According to r²SCAN+rVV10, SrCp2 adsorbed on α-cristobalite SiO2(101) with 4.9 single silanols per nm² (coverage 0.61 per nm², intact) has a shortest adsorbate–surface Sr–O distance of 2.67 Å and a largest adsorption-induced change in Sr-C bond length of 0.238 Å.